Computed values

orthorhombic CuV5 in No. 65 by optB88-vdW -> average DOS within approximately ±0.2 eV of the Fermi level 1.079 states/eV per atom
trigonal Ru3HfTaTi in No. 156, lattice fixed to that of TiTaNbRu3 by r2SCAN -> average DOS within approximately ±0.2 eV of the Fermi level 0.541 states/eV per atom, polarization-averaged intraband plasma energy 4.255 eV, intraband plasma energy for polarisation parallel to the basal plane 4.099 eV, Drude plasma frequency for light polarized along c 4.552 eV, orientation-averaged ρλ product 14.11 10⁻¹⁶ Ω m², resistivity–mean free path product in the basal plane 14.88 10⁻¹⁶ Ω m²
tetragonal HfGeAs in No. 129 by LDA -> average DOS within approximately ±0.2 eV of the Fermi level 0.357 states/eV per atom
trigonal Zr3SSeTe4 in No. 156, -2% (0001) biaxial strain by HSE06 -> average DOS within approximately ±0.2 eV of the Fermi level 0.137 states/eV per atom
tetragonal Co2NiSi3 in No. 123, lattice fixed to that of RuCo2Si3 by PBEsol -> average DOS within approximately ±0.2 eV of the Fermi level 0.705 states/eV per atom
TiRu7 in Cmm2 by r2SCAN -> average DOS within approximately ±0.2 eV of the Fermi level 0.853 states/eV per atom
hexagonal Sn2Ag3Ni3 in No. 187 by PBEsol -> average DOS within approximately ±0.2 eV of the Fermi level 0.599 states/eV per atom, arithmetic mean of the Voigt and Reuss shear moduli 39.98 GPa, VRH-averaged elastic modulus E 109.0 GPa, elastic tensor component C11 173.2 GPa, elastic tensor component C12 103.9 GPa, elastic tensor component C13 109.3 GPa
IrSb2 in Fm-3m by LDA -> average DOS within approximately ±0.2 eV of the Fermi level 0.476 states/eV per atom, average Fermi velocity 7.146 10⁵ m/s
cubic SnPdSc in No. 216 by r2SCAN -> average DOS within approximately ±0.2 eV of the Fermi level 0.861 states/eV per atom, average Fermi velocity 3.722 10⁵ m/s, polarization-averaged intraband plasma energy 4.303 eV, orientation-averaged ρλ product 11.88 10⁻¹⁶ Ω m²
hexagonal CuNi2Ru in No. 187, uniaxial strain ε = -0.75% along [1-100] by LDA -> average DOS within approximately ±0.2 eV of the Fermi level 1.095 states/eV per atom, average Fermi velocity 3.162 10⁵ m/s
trigonal Bi2Ni2LaMg in No. 164 by LDA -> average DOS within approximately ±0.2 eV of the Fermi level 0.561 states/eV per atom
InGa2AsSb2 in P3m1, -2.4% biaxial strain in the (0001) plane by MS2 -> average DOS within approximately ±0.2 eV of the Fermi level 0.078 states/eV per atom
rhombohedral CoV2C in No. 160, lattice fixed to that of V2IrC by MS2 (remark: doubtful) -> average DOS within approximately ±0.2 eV of the Fermi level 0.694 states/eV per atom, average Fermi velocity 1.657 10⁵ m/s, electron spin polarization in an energy window around EF 1.87 %, largest on-site spin moment 1.668 μ_B
cubic ZnPd3 in No. 221 by LDA (remark: doubtful) -> average DOS within approximately ±0.2 eV of the Fermi level 0.987 states/eV per atom
hcp Fe in No. 194 by WC -> average DOS within approximately ±0.2 eV of the Fermi level 1.214 states/eV per atom, average Fermi velocity 3.690 10⁵ m/s
tetragonal SnNi2Pd in No. 123 by PBEsol (remark: doubtful: the average over energy may be far from the value at the Fermi level itself, and can even change the other way) -> average DOS within approximately ±0.2 eV of the Fermi level 0.588 states/eV per atom
tetragonal ZnTiSc in No. 129 by HSE06 -> average DOS within approximately ±0.2 eV of the Fermi level 0.367 states/eV per atom
BaNiCuSi in P-6m2 by SCAN+rVV10 -> average DOS within approximately ±0.2 eV of the Fermi level 0.522 states/eV per atom
Sc2TiGaC in P4/mmm by BEEF-vdW -> average DOS within approximately ±0.2 eV of the Fermi level 0.498 states/eV per atom
hexagonal Al2Cu3Y in No. 191 by optB88-vdW -> average DOS within approximately ±0.2 eV of the Fermi level 0.485 states/eV per atom
tetragonal Al2IrW3Ta2 in No. 99 by r2SCAN -> average DOS within approximately ±0.2 eV of the Fermi level 0.579 states/eV per atom
SnGe in P3m1, at 4.5 GPa by SCAN -> average DOS within approximately ±0.2 eV of the Fermi level 0.133 states/eV per atom
cubic Ir4YLa in No. 216 by mBEEF (remark: doubtful: the average over energy may be far from the value at the Fermi level itself, and can even change the other way) -> average DOS within approximately ±0.2 eV of the Fermi level 0.656 states/eV per atom
orthorhombic IrCa2Si in No. 38 by HSE06 -> average DOS within approximately ±0.2 eV of the Fermi level 0.375 states/eV per atom, average Fermi velocity 4.931 10⁵ m/s
MgLaAlPb2 in P3m1 by PBEsol+SOC -> average DOS within approximately ±0.2 eV of the Fermi level 0.216 states/eV per atom
Ti3SnH in Pm-3m by BEEF-vdW -> average DOS within approximately ±0.2 eV of the Fermi level 1.233 states/eV per atom
trigonal Ga2Ti6N in No. 164 by HSE06 -> average DOS within approximately ±0.2 eV of the Fermi level 0.691 states/eV per atom
orthorhombic RuWNbC3 in No. 38 by HSE06 -> average DOS within approximately ±0.2 eV of the Fermi level 0.184 states/eV per atom
cubic Cu3HfS4 in No. 215 by mBEEF -> average DOS within approximately ±0.2 eV of the Fermi level 1.083 states/eV per atom
hexagonal PtRu2 in No. 189, lattice fixed to that of Ru2Ni by r2SCAN+rVV10 -> average DOS within approximately ±0.2 eV of the Fermi level 0.995 states/eV per atom
hexagonal Cd5Sr in No. 191 by HSE06 -> average DOS within approximately ±0.2 eV of the Fermi level 0.398 states/eV per atom
tetragonal AlRhNi2 in No. 123 by r2SCAN+SOC -> average DOS within approximately ±0.2 eV of the Fermi level 0.734 states/eV per atom, largest on-site spin moment 0.510 μ_B, magnitude of the largest atomic orbital magnetic moment 0.028 μ_B